Computed values

Within DD-PBE0 on HSE06 geometries, a pair made of a substitutional boron dopant and a substitutional zinc dopant (B_Si–Zn_Si) in silicon-I (charge 0, spin 1/2, about Cs symmetry, nucleus: Si with 4 Si at 2.35 to 2.37 Å, 2.35 Å from the atom with the most spin, mean of 2 alike) (remark: the ground state is unsure; probably depends on the cell's size; the isotropic part lacks core polarization) is found to have a ²⁹Si isotropic hyperfine coupling constant of -4.35 MHz and an anisotropic part b of the silicon-29 hyperfine interaction (where A∥ = a + 2b) of -4.49 MHz.